According to r²SCAN, a C1 S2 Y4(201) slab (space group Cmmm) (Y termination above Y2CS2) has a work function φ of 2.50 eV. According to HSE, a Ba3 Ca2 N6 Si2(11-1) slab (space group C2/c) (a half-occupied layer of Ca termination above N, from the bulk band edges) has an ionization energy of 2.24 eV. At the r2SCAN+rVV10 level, the (100) surface of HgSn3SbP (space group P21/m) (ending in Sn over Hg) shows an isotropic surface stress f (tensile positive) of -0.4 N/m. At the r²SCAN level, Fe2 Mn1 Ti3 (space group P4/mmm) shows a formation energy of -0.19 eV/atom. At the r2SCAN with HSE06 band edges level, an In-on-S antisite defect in orthorhombic AgInS2 (site at 0.09 0.13 0.38, multiplicity 4, Wyckoff letter a) (remark: further charges may be stable) shows a number of unpaired spins in charge state +3 of 0.00, a number of unpaired spins in charge state +1 of 0.00 and a number of unpaired spins in charge state 0 of 1. According to HSE, the (201) surface of SiN2 (space group Pa-3) (ending in N over N and 2 Si, from the bulk band edges) has an ionization energy of 7.39 eV. At the r²SCAN level, the (001) surface of Eu2GeB2O8 (space group Pbcn) (ending in B over half a plane of Ge, 2 O and O) shows a displacement of surface boron atoms away from the middle of the slab of 0.22 angstrom. At the r2SCAN+rVV10 level, a random alloy of CdGe0.625Si0.375As2 (space group I-42d) shows a mean nearest-neighbour Ge–As distance of 2.43 angstrom and a mean nearest-neighbour Si–As distance of 2.36 angstrom. According to r²SCAN, a vacancy–H defect pair (V(O)–H(i)) in sinoite (Si2N2O) has a (-/2-) CTL above the VBM of 5.70 eV. At the HSE level, a Ca2 Hf3 O8(100) slab (space group C2/m) (Ca termination above 4 O, from the bulk band edges) shows an ionization energy of 5.19 eV. At the r²SCAN level, a Ca1 In2 Rh2(201) slab (space group P4/mbm) (Rh termination above In) shows a specific surface energy of 0.98 J/m^2. According to r²SCAN, an As2 Ge1 Mg1(101) slab (space group I-42d) (a half-occupied layer of As termination above Mg) has an average surface energy of 0.78 J/m^2, a bulk CBM minus lowest unoccupied surface-state energy of 0.48 eV and a mean tensile surface stress τ (in-plane average) of 2.2 N/m.